{"formula": "In6NP3Sb2", "sg": "No. 156", "case": "uniaxial [1-100] strain of -0.8%", "xc": "r2SCAN", "mean transverse strain ε_trans [%]": 0.254}
{"formula": "VSiC2", "sg": "P3m1", "case": "spins alternating (10-11) planes", "xc": "PBE", "net spin moment [μ_B/atom]": 0.00}
{"formula": "FeZnSe2", "sg": "No. 115", "xc": "r²SCAN+rVV10", "remark": "not the ground state", "electronic DOS in a window of about ±0.2 eV centered on the Fermi energy [states/eV per atom]": 0.370, "mean carrier speed at the Fermi energy [10⁵ m/s]": 2.349, "spin polarization near the Fermi level [%]": -99.92, "highest spin moment of any atom [μB]": 3.418}
{"formula": "Ag8LuCsSb4", "sg": "No. 12", "xc": "PBE", "enthalpy of formation [eV/atom]": -0.11}
{"formula": "LaYC2I2", "sg": "Cm", "xc": "vdW-DF-cx", "electronic DOS in a window of about ±0.2 eV centered on the Fermi energy [states/eV per atom]": 0.295}
{"formula": "GeSi7", "sg": "No. 8", "xc": "PET-OMAD-S (machine-learned potential)", "enthalpy of formation [eV/atom]": 0.01}
{"formula": "Ru4Mn2MoZr", "sg": "No. 166", "xc": "PBEsol", "electronic DOS in a window of about ±0.2 eV centered on the Fermi energy [states/eV per atom]": 0.727, "spin polarization near the Fermi level [%]": 58.31, "highest spin moment of any atom [μB]": 3.257}
{"formula": "Ni2CoSi6", "sg": "No. 71", "case": "(001) in-plane biaxial strain of -0.8%", "xc": "MACE-MPA-0 (machine-learned potential)", "atomic volume [Å3/atom]": 13.1}